rev-vdW-DF2//r²SCAN+rVV10 run on non-crystalline SiO2 with 4.1 surface OH groups per square nanometer, inhibitor layer of imidazole (bound by imidazole → imidazole*), 1.45 nm² of surface per supercell (remark: r2SCAN+rVV10 missed its lab check on layers' densities and losses; one patch of a glass that a learned potential made; the slab has a lower form; this layer may not form) finished: reaction energy per added molecule (from 0 to 0.7 per nm²) = -1.28 eV, reaction energy per added molecule (from 0.7 to 1.4 per nm²) = -0.91 eV, reaction energy per added molecule (from 1.4 to 2.1 per nm²) = -0.91 eV, reaction energy per added molecule (from 2.1 to 2.8 per nm²) = -1.02 eV, reaction energy per added molecule (from 2.8 to 3.4 per nm²) = -0.93 eV, reaction energy per added molecule (from 3.4 to 4.1 per nm²) = -0.81 eV
HSE06 run on N vacancy near the interface of Al0.25Ga0.75N strained in-plane to the GaN(0001) lattice, 6.2 Å into GaN from interface 2, N-polarity (000-1) face of GaN touching Al0.25Ga0.75N, 4 bonds to Ga (remark: one site in one model; a metastable level; this method missed its lab check) finished: vertical level above valence band of GaN (charge +3 to +2) = 1.43 eV, relaxation energy after the vertical transition (charge +3 to +2) = 0.94 eV, vertical level above valence band of GaN (charge +2 to +3) = -0.34 eV, relaxation energy after the vertical transition (charge +2 to +3) = 0.83 eV, mass-weighted displacement ΔQ between the charge states (+3/+2) = 3.9 amu^½ Å
r2SCAN run on fluorine incorporated in place of oxygen in an amorphous oxide of In, Ga and Zn in the atomic ratio 2:1:3, q = +1, fluoride, d(F–In) = 2.21 Å, 2.27 Å, 2.40 Å (remark: a learned potential made the glass) finished: highest harmonic wavenumber of the defect's atoms, with the host held = 360 cm-1, Bader charge of that F = -0.81 e
rev-vdW-DF2 run on the reaction CH3CH(CH2)NC(CH3)NC(CH2)CH3* → CH3C(CH2)NC(CH3)N* + CH3CHCH2* on Cu(111) (remark: not checked against measurements) finished: reaction energy (each species adsorbed separately) = 0.45 eV
r2SCAN run on amorphous InGaZnO4, O atom (bonded to 1 In, 1 Ga and 1 Zn; 3.49 Å from the defect) at interstitial H (charge -1; as a hydroxyl; nearest metals Ga at 2.5 Å, Zn at 2.7 Å, In at 3.0 Å, In at 3.2 Å and Zn at 3.6 Å) (remark: such values missed their lab check; a learned potential made the glass; metals trap two of the electrons, and in HSE06 such forms are almost never as stable as charge +1; includes a lasting rearrangement of the glass; the sign means little, as η is near 1) finished: quadrupole coupling C_Q of ¹⁷O = -4.67 MHz, field-gradient asymmetry η = 0.95
RPBE run on atomic S adsorbed on TiN(111), with a full layer of NH in the places of the next N, θ = 1.08 nm⁻² (remark: not checked against measurements; an idealized termination; a bond of the surface opens) finished: adsorption energy (negative if bound) = -2.92 eV
ωB97M(2)//PBE0-D3(BJ) run on gas-phase reaction Bi(NEt2)3 → Bi(NEt2)2 + NEt2 (remark: not checked against measurements) finished: bond dissociation enthalpy at 298 K = 194.2 kJ/mol
r²SCAN+rVV10//rev-vdW-DF2 run on CF3C(O)2CHC(CF3)O(ads) → CHC(CF3)O(ads) + CF3C(O)O(ads) on Rh(211) (remark: the same calculation in rev-vdW-DF2 missed its lab check; the slab's lower magnetic state isn't used) finished: activation barrier from the adsorbed reactant = 0.78 eV
scalar-relativistic PBE0 run on isolated Au⁰–Pb⁰ atom pair, lowest potential curve found, separated-atom asymptote set to zero (remark: not checked against measurements) finished: interaction energy (1 Å apart) = 401.7 eV, interaction energy (1.1 Å apart) = 258.2 eV
r²SCAN+rVV10 run on rs-GaN with 12.5 cation% Ca and 12.5 cation% Zr, no applied stress, one SQS realization with cell contents Ga36Ca6Zr6N48 finished: volume per cation site = 22.14 Å³
r2SCAN run on amorphous In-Zn-O with In:Zn = 1:1, Zn atom (bonded to 4 O; 3.50 Å from the defect) at interstitial H (charge -1; as a hydroxyl; nearest metals Zn at 2.7 Å, In at 2.7 Å, In at 2.8 Å, Zn at 2.8 Å and In at 3.0 Å) (remark: such values missed their lab check; a learned potential made the glass; it may ionize in a larger cell; metals trap two of the electrons, and in HSE06 such forms are almost never as stable as charge +1; includes a lasting rearrangement of the glass; the sign means little, as η is near 1) finished: quadrupole coupling C_Q of ⁶⁷Zn = 21.8 MHz, field-gradient asymmetry η = 0.96
r²SCAN+rVV10 run on amorphous organosilica (SiCOH) with a quarter of its siloxane linkages replaced by Si-CH2-Si (represented by Si32C16O48H32), reaction Si-O + NH3 → Si-NH2 + H-O of one molecule with one Si-O bond, single reaction site picked for a low TS: breaking bond 1.62 Å, first shell of attacked Si 4 O, first shell of leaving O 2 Si, angle at leaving atom 162° (remark: this method missed its lab check on reaction energies; the glass is a bond-switching model) finished: free energy of reaction (each gas at 1 bar, 25 °C) = 0.69 eV, free energy of reaction (each gas at 1 bar, 400 °C) = 1.29 eV, free energy of reaction (each gas at 1 bar, 900 °C) = 2.03 eV
RPBE run on C at the bcc W Σ5 (310)[001] symmetric tilt GB, 0.79 nm² per solute atom (remark: only its sign in r2SCAN was checked against measurements) finished: Rice-Wang change in the work of separation per solute atom (negative if embrittling) (solute at its most stable site on either fracture surface) = -0.52 eV
PBEsol run on Ru2Al3 (I4/mmm), interstitial Cl (remark: not checked against measurements) finished: formation energy relative to that of Cl's most stable site (extreme Ru-rich limit, where a native defect costs no energy) = 3.02 eV, formation energy relative to that of Cl's most stable site (extreme Al-rich limit, where a native defect costs no energy) = 1.71 eV, formation energy relative to that of Cl's most stable site (chemical potentials midway between their two extremes) = 2.29 eV
r2SCAN run on amorphous In-Ga-Zn-O (In:Ga:Zn = 1:1:4), In atom (bonded to 5 O; 2.83 Å from the defect) at interstitial H (charge +1; as a hydroxyl; nearest metals Ga at 2.5 Å, Zn at 2.5 Å, Zn at 2.6 Å, Zn at 2.7 Å and In at 2.8 Å) (remark: such values missed their lab check, which had only other elements; a learned potential made the glass) finished: quadrupole coupling C_Q of ¹¹⁵In = 191 MHz, field-gradient asymmetry η = 0.84
ωB97M-V/SMD//B3LYP-D4 run on fourth transition state in the aqueous cleavage of the Ge-N bond of Ge(OH)3-NH2 (a cluster model of the oxidised surface of a nitride of Ge) by OH⁻, 3 further explicit waters, etchant at 1 mol/L, associative path; at this point: Ge-N breaks finished: Ge-N Wiberg bond order (bond to the leaving group) = 0.21, intrinsic atomic orbital charge on the central Ge = 1.67 e, intrinsic atomic orbital charge on the leaving N = -0.81 e